Computed values

## Co2CrSi (Fm-3m), (331) surface
DFT-r2SCAN results
surface energy: 2.74 J/m²